Computed values

formula	space group	theory	work function [eV]
tetragonal Ag5B3(100) surface	I4/mcm	r2SCAN	4.39